With CCSD(T)//ωB97X-D3(BJ), we obtain for gaseous SiH3(NsBu2) (name: (di-sec-butylamino)silane (DSBAS)) (remark: not checked against measurements) an ionisation energy (vertical) of 8.04 eV.

Calculations on gaseous CrCp(OH) (name: (cyclopentadienyl)(hydroxo)chromium) with CCSD(T)//ωB97X-D3(BJ) (remark: not checked against measurements) yield an ionisation energy (vertical) of 6.93 eV, an IE_ad of 6.41 eV, an EA (adiabatic) of 0.53 eV and an anion vertical electron detachment energy (VEDE) of 1.23 eV.

With r²SCAN-D4//ωB97X-D3(BJ), we obtain for gaseous Mn(EtCp)(OH) (name: (ethylcyclopentadienyl)(hydroxo)manganese) (remark: not checked against measurements) an ionisation energy (vertical) of 7.34 eV, an IE_ad of 7.01 eV, a vertical electron affinity (VEA) of 0.11 eV, an EA (adiabatic) of 0.33 eV and an anion vertical electron detachment energy (VEDE) of 0.56 eV.

Calculations on gaseous BMe2(CH2Ph) (name: (benzyl)dimethylborane) with CCSD(T)//ωB97X-D3(BJ) yield an ionisation energy (vertical) of 8.67 eV and an IE_ad of 8.38 eV.

Calculations on gaseous Si(nBu)F3 (name: butyltrifluorosilane) with CCSD(T)//ωB97X-D3(BJ) (remark: not checked against measurements) yield an ionisation energy (vertical) of 11.53 eV and an IE_ad of 10.39 eV.

Calculations on gaseous As(NH2)(NHtBu)2 (name: aminobis(tert-butylamino)arsine) with PBE0-D3(BJ)//ωB97X-D3(BJ) (remark: not checked against measurements) yield an ionisation energy (vertical) of 7.31 eV and an IE_ad of 7.10 eV.

With PBE0-D3(BJ)//ωB97X-D3(BJ), we obtain for gaseous WCl5(thf) (name: pentachloro(tetrahydrofuran)tungsten) (remark: not checked against measurements) an ionisation energy (vertical) of 7.94 eV, an IE_ad of 7.79 eV, a vertical electron affinity (VEA) of 2.74 eV, an EA (adiabatic) of 2.98 eV and an anion vertical electron detachment energy (VEDE) of 3.19 eV.

Calculations on gaseous ZrCl3(hmds) (name: (bis(trimethylsilyl)amido)trichlorozirconium) with ωB97M-V//ωB97X-D3(BJ) (remark: not checked against measurements) yield an ionisation energy (vertical) of 9.43 eV, an IE_ad of 8.78 eV, a vertical electron affinity (VEA) of 0.61 eV, an EA (adiabatic) of 1.37 eV and an anion vertical electron detachment energy (VEDE) of 1.99 eV.

With r²SCAN-D4//ωB97X-D3(BJ), we obtain for gaseous Mg(tBu)2 (name: bis(tert-butyl)magnesium) (remark: not checked against measurements) an ionisation energy (vertical) of 6.80 eV, an IE_ad of 6.44 eV, an EA (adiabatic) of 0.61 eV and an anion vertical electron detachment energy (VEDE) of 0.93 eV.

With CCSD(T)//ωB97X-D3(BJ), we obtain for gaseous BCpMe2 (name: (cyclopentadienyl)dimethylborane) (remark: not checked against measurements) an ionisation energy (vertical) of 8.56 eV, an IE_ad of 8.21 eV, an EA (adiabatic) of 0.04 eV and an anion vertical electron detachment energy (VEDE) of 0.66 eV.

Calculations on gaseous Y(OH)(OEt)2 (name: diethoxo(hydroxo)yttrium) with B2GP-PLYP-D3(BJ)//ωB97X-D3(BJ) (remark: not checked against measurements) yield an ionisation energy (vertical) of 9.51 eV, an IE_ad of 8.70 eV, a vertical electron affinity (VEA) of 0.19 eV, an EA (adiabatic) of 0.42 eV and an anion vertical electron detachment energy (VEDE) of 0.62 eV.

With r²SCAN-D4//ωB97X-D3(BJ), we obtain for gaseous WCl5(NiPr2) (name: pentachloro(diisopropylamido)tungsten) (remark: not checked against measurements) an ionisation energy (vertical) of 8.98 eV, a vertical electron affinity (VEA) of 3.11 eV, an EA (adiabatic) of 3.36 eV and an anion vertical electron detachment energy (VEDE) of 3.42 eV.

Calculations on gaseous ScCl2(NEt2) (name: dichloro(diethylamido)scandium) with B2GP-PLYP-D3(BJ)//ωB97X-D3(BJ) (remark: not checked against measurements) yield an ionisation energy (vertical) of 8.39 eV, an IE_ad of 7.85 eV, a vertical electron affinity (VEA) of 0.14 eV, an EA (adiabatic) of 0.97 eV and an anion vertical electron detachment energy (VEDE) of 1.24 eV.

Calculations on gaseous Ru(CO)2(tBu-dad) (name: dicarbonyl(1,4-di-tert-butyl-1,4-diazabutadiene)ruthenium) with r²SCAN-D4//ωB97X-D3(BJ) (remark: not checked against measurements; a ground state's spin is unsure) yield an ionisation energy (vertical) of 6.04 eV, an IE_ad of 5.92 eV, a vertical electron affinity (VEA) of 1.63 eV and an EA (adiabatic) of 1.84 eV.

Calculations on gaseous Cr(CO)5(CNMe) (name: pentacarbonyl(methyl isocyanide)chromium) with r²SCAN-D4//ωB97X-D3(BJ) (remark: the double hybrid and the other functionals disagree) yield an ionisation energy (vertical) of 7.86 eV.

Calculations on gaseous Cu(nacnac)(CNMe) (name: (N,N'-dimethyl-2,4-pentanediiminato)(methyl isocyanide)copper) with r²SCAN-D4//ωB97X-D3(BJ) (remark: not checked against measurements) yield an ionisation energy (vertical) of 6.11 eV and an IE_ad of 6.10 eV.